DFT results

- RaSiAs2 in I-42d: r2SCAN+rVV10 shifted to the HSE06 gap refractive index n (λ → ∞) 3.15, electronic contribution to the dielectric constant 9.92, optical constant n at 589 nm 3.75, optical birefringence (λ → ∞) 0.373, birefringence Δn at 589 nm 0.466, direct absorption onset at α = 1 μm⁻¹ 1.96 eV
- Ca2(CN2)Cl2 in #12: r2SCAN shifted to the HSE06 gap refractive index n (λ → ∞) 1.79, electronic contribution to the dielectric constant 3.21, optical constant n at 589 nm 1.82, optical birefringence (λ → ∞) 0.271, birefringence Δn at 589 nm 0.295, Abbe no. 40
- La2AgP2O in #12: r2SCAN shifted to the HSE06 gap refractive index n (λ → ∞) 3.36, electronic contribution to the dielectric constant 11.3, optical constant n at 589 nm 3.86, optical birefringence (λ → ∞) 0.497, birefringence Δn at 589 nm 0.226, direct absorption onset at α = 1 μm⁻¹ 0.98 eV
- Rb2TcBr6 in #225: r2SCAN+rVV10 shifted to the HSE06 gap refractive index n (λ → ∞) 2.06, electronic contribution to the dielectric constant 4.23, optical constant n at 589 nm 2.21, direct absorption onset at α = 1 μm⁻¹ 2.92 eV, theoretical offset of the absorption onset above the band gap 0.33 eV, direct absorption onset at α = 10 μm⁻¹ 3.00 eV
- Li3TaO4 in Pmn21: r2SCAN shifted to the HSE06 gap refractive index n (λ → ∞) 1.77, electronic contribution to the dielectric constant 3.14, optical constant n at 589 nm 1.80, optical birefringence (λ → ∞) 0.008, birefringence Δn at 589 nm 0.009, Abbe no. 48
- Ba2PdO3 in #71: r2SCAN shifted to the HSE06 gap refractive index n (λ → ∞) 2.20, electronic contribution to the dielectric constant 4.83, optical constant n at 589 nm 2.31, optical birefringence (λ → ∞) 0.227, birefringence Δn at 589 nm 0.284, direct absorption onset at α = 1 μm⁻¹ 3.16 eV
- NaBa3PaO6 in R-3c: r2SCAN shifted to the HSE06 gap refractive index n (λ → ∞) 1.87, electronic contribution to the dielectric constant 3.50, optical constant n at 589 nm 1.90, optical birefringence (λ → ∞) 0.004, birefringence Δn at 589 nm 0.004, Abbe no. 43
- FrZnBr3 in #12: r2SCAN+rVV10 shifted to the HSE06 gap refractive index n (λ → ∞) 1.79, electronic contribution to the dielectric constant 3.19, optical constant n at 589 nm 1.82, optical birefringence (λ → ∞) 0.039, birefringence Δn at 589 nm 0.042, Abbe no. 34
- C20H12Cd3N2O12 in #2: r2SCAN+rVV10 shifted to the HSE06 gap refractive index n (λ → ∞) 1.85, electronic contribution to the dielectric constant 3.41, optical constant n at 589 nm 1.90, optical birefringence (λ → ∞) 0.358, birefringence Δn at 589 nm 0.408, Abbe no. 20
- Na3AlV2O8 in #164: r2SCAN shifted to the HSE06 gap refractive index n (λ → ∞) 1.89, electronic contribution to the dielectric constant 3.58, optical constant n at 589 nm 1.94, optical birefringence (λ → ∞) 0.102, birefringence Δn at 589 nm 0.107, Abbe no. 26
- Cu2Al2SeS3 in C2: r2SCAN shifted to the HSE06 gap refractive index n (λ → ∞) 2.41, electronic contribution to the dielectric constant 5.81, optical constant n at 589 nm 2.53, optical birefringence (λ → ∞) 0.025, birefringence Δn at 589 nm 0.027, Abbe no. 15
- BeCN2 in I-4m2: r2SCAN shifted to the HSE06 gap refractive index n (λ → ∞) 1.92, electronic contribution to the dielectric constant 3.69, optical constant n at 589 nm 1.95, optical birefringence (λ → ∞) 0.771, birefringence Δn at 589 nm 0.826, direct absorption onset at α = 1 μm⁻¹ 5.99 eV
- K2BaBiH in #123: r2SCAN shifted to the HSE06 gap + SOC refractive index n (λ → ∞) 2.86, electronic contribution to the dielectric constant 8.19, optical constant n at 589 nm 3.19, optical birefringence (λ → ∞) 0.527, birefringence Δn at 589 nm 0.292, direct absorption onset at α = 1 μm⁻¹ 0.69 eV
- CsRbAuH3 in #194: r2SCAN shifted to the HSE06 gap refractive index n (λ → ∞) 1.87, electronic contribution to the dielectric constant 3.50, optical constant n at 589 nm 1.96, optical birefringence (λ → ∞) 0.107, birefringence Δn at 589 nm 0.135, Abbe no. 13
- Na2LiPuI6 in #146: r2SCAN+rVV10 shifted to the HSE06 gap refractive index n (λ → ∞) 1.89, electronic contribution to the dielectric constant 3.57, optical constant n at 589 nm 1.94, optical birefringence (λ → ∞) 0.015, birefringence Δn at 589 nm 0.018, Abbe no. 24
- Fr2CoF6 in #225: r2SCAN+U shifted to the HSE06 gap refractive index n (λ → ∞) 1.59, electronic contribution to the dielectric constant 2.54, optical constant n at 589 nm 1.62, Abbe no. 32, direct absorption onset at α = 1 μm⁻¹ 4.47 eV, theoretical offset of the absorption onset above the band gap 0.77 eV
- Na3LaCe2Se6 in #12: r2SCAN+rVV10 shifted to the HSE06 gap refractive index n (λ → ∞) 2.15, electronic contribution to the dielectric constant 4.63, optical constant n at 589 nm 2.23, optical birefringence (λ → ∞) 0.106, birefringence Δn at 589 nm 0.123, Abbe no. 22
- K2CeAu2Se4 in #12: r2SCAN+rVV10 shifted to the HSE06 gap refractive index n (λ → ∞) 2.85, electronic contribution to the dielectric constant 8.11, optical constant n at 589 nm 3.19, optical birefringence (λ → ∞) 0.423, birefringence Δn at 589 nm 0.545, direct absorption onset at α = 1 μm⁻¹ 1.04 eV
- SrCoSeO6 in C2: r2SCAN+U shifted to the HSE06 gap refractive index n (λ → ∞) 2.13, electronic contribution to the dielectric constant 4.53, optical constant n at 589 nm 2.25, optical birefringence (λ → ∞) 0.236, birefringence Δn at 589 nm 0.314, Abbe no. 11
- CrTh3N6 in #36: r2SCAN shifted to the HSE06 gap refractive index n (λ → ∞) 2.76, electronic contribution to the dielectric constant 7.62, optical constant n at 589 nm 3.00, optical birefringence (λ → ∞) 0.122, birefringence Δn at 589 nm 0.170, direct absorption onset at α = 1 μm⁻¹ 2.71 eV
- V3Si2O5(OH)4 in P31m: r2SCAN+U+rVV10 shifted to the HSE06 gap refractive index n (λ → ∞) 1.72, electronic contribution to the dielectric constant 2.97, optical constant n at 589 nm 1.76, optical birefringence (λ → ∞) 0.032, birefringence Δn at 589 nm 0.039, direct absorption onset at α = 1 μm⁻¹ 3.51 eV
- PaOS in P4/nmm: r2SCAN shifted to the HSE06 gap refractive index n (λ → ∞) 4.07, electronic contribution to the dielectric constant 16.6, optical constant n at 589 nm 2.05, optical birefringence (λ → ∞) 1.832, birefringence Δn at 589 nm 0.584, direct absorption onset at α = 1 μm⁻¹ 1.01 eV
- SrY2H8 in #71: r2SCAN shifted to the HSE06 gap refractive index n (λ → ∞) 2.53, electronic contribution to the dielectric constant 6.42, optical constant n at 589 nm 2.86, optical birefringence (λ → ∞) 0.205, birefringence Δn at 589 nm 0.460, direct absorption onset at α = 1 μm⁻¹ 2.36 eV
- ZnBe2S3 in #43: r2SCAN shifted to the HSE06 gap refractive index n (λ → ∞) 2.26, electronic contribution to the dielectric constant 5.10, optical constant n at 589 nm 2.32, optical birefringence (λ → ∞) 0.012, birefringence Δn at 589 nm 0.014, Abbe no. 28
- Mg4B6O12S in #217: r2SCAN shifted to the HSE06 gap refractive index n (λ → ∞) 1.67, electronic contribution to the dielectric constant 2.80, optical constant n at 589 nm 1.69, Abbe no. 68, direct absorption onset at α = 1 μm⁻¹ 7.31 eV, theoretical offset of the absorption onset above the band gap 0.02 eV
- Sr3SiO5 (strontium oxyorthosilicate) in #140: r2SCAN shifted to the HSE06 gap refractive index n (λ → ∞) 1.77, electronic contribution to the dielectric constant 3.15, optical constant n at 589 nm 1.79, optical birefringence (λ → ∞) 0.002, birefringence Δn at 589 nm 0.002, Abbe no. 54; vs lab value: Sr3SiO5 (P4/ncc): refractive index = 1.795 (at 589 nm, greatest principal value)
- K4ZrO4 in #2: r2SCAN shifted to the HSE06 gap refractive index n (λ → ∞) 1.65, electronic contribution to the dielectric constant 2.73, optical constant n at 589 nm 1.68, optical birefringence (λ → ∞) 0.013, birefringence Δn at 589 nm 0.013, Abbe no. 38
- Ba5P3H in #193: r2SCAN+rVV10 shifted to the HSE06 gap refractive index n (λ → ∞) 2.88, electronic contribution to the dielectric constant 8.27, optical constant n at 589 nm 3.54, optical birefringence (λ → ∞) 0.071, birefringence Δn at 589 nm 0.606, direct absorption onset at α = 1 μm⁻¹ 1.50 eV
- Ag2Cd3(P2O7)2 in P-1: r2SCAN shifted to the HSE06 gap refractive index n (λ → ∞) 1.75, electronic contribution to the dielectric constant 3.07, optical constant n at 589 nm 1.77, optical birefringence (λ → ∞) 0.020, birefringence Δn at 589 nm 0.022, Abbe no. 55
- TlCaVCl6 in #149: r2SCAN+U+rVV10 shifted to the HSE06 gap refractive index n (λ → ∞) 1.80, electronic contribution to the dielectric constant 3.23, optical constant n at 589 nm 1.85, optical birefringence (λ → ∞) 0.000, birefringence Δn at 589 nm 0.001, direct absorption onset at α = 1 μm⁻¹ 2.90 eV
- SrAg2GeF8 in #10: r2SCAN shifted to the HSE06 gap refractive index n (λ → ∞) 1.54, electronic contribution to the dielectric constant 2.36, optical constant n at 589 nm 1.55, optical birefringence (λ → ∞) 0.014, birefringence Δn at 589 nm 0.014, Abbe no. 62
- ordered Cs0.5Rb0.5H in #123: r2SCAN+rVV10 shifted to the HSE06 gap refractive index n (λ → ∞) 1.66, electronic contribution to the dielectric constant 2.75, optical constant n at 589 nm 1.72, optical birefringence (λ → ∞) 0.004, birefringence Δn at 589 nm 0.003, Abbe no. 15